delafossite YCuO2 (space group R-3m), +2% biaxial strain in the (0001) plane; r2SCAN; volume per atom: 15.8 Å³/atom